DFT results

We ran RPBE on SrZn2Sb2 in P-3m1 (+3% uniaxial strain along [11-20]) (remark: doubtful) and found that its electronic DOS in a window of about ±0.2 eV centered on the Fermi energy is 0.044 states/eV per atom.
When AuNi₂Ge in Fm3̄m is calculated with DFT-PBEsol, the electronic DOS in a window of about ±0.2 eV centered on the Fermi energy is 0.593 states/eV per atom and the mean carrier speed at the Fermi energy is 5.746 10⁵ m/s.
We ran LAK on AuLi₂Mg₃ in P3̄m1 (+1.5% equibiaxial strain in (101̄0)) and found that its electronic DOS in a window of about ±0.2 eV centered on the Fermi energy is 0.311 states/eV per atom.
We ran DFT-PBE on AsTe in Fm3̄m (remark: doubtful) and found that its electronic DOS in a window of about ±0.2 eV centered on the Fermi energy is 0.568 states/eV per atom and its mean carrier speed at the Fermi energy is 14.33 10⁵ m/s.